| Formula | System | Theory | Remark | Formation energy taking CH4(g), H2O(g) and H2(g) as reference states [eV] |
|---|---|---|---|---|
| CH3O adsorbed on Ru(10-15) precovered with 1.8 PhEt per nm² | 1.69 nm² cell, PhEt: ethylbenzene | RPBE//rev-vdW-DF2 | the same calculation in rev-vdW-DF2 missed its lab check on clean surfaces | 0.96 |